Simulation summary

* Ta, slab model of the (111) surface, about 10 Å thick, with Nb for the outermost Ta: r2SCAN meta-GGA theoretical VBM–CBM gap 0.0 eV
* delta2-MoN (101̄0) surface, 5.0 Å film: DFT (PBE) average DOS within approximately ±0.4 eV of the Fermi level 0.563 states/eV per atom
* NbO₈V₂W (Pmmm, #47): MACE-MPA-0 (machine-learned potential) (remark: doubtful: it relaxed to a cell whose proportions differ from the given one's by over 8%) volume 12 Å^3/atom
* ThOs2Si2 (I4/mmm), (100) surface, 8.4 Å film: r²SCAN+SOC (remark: doubtful: it includes the strain energy of another functional's geometry) surface energy γ 2.4 J/m²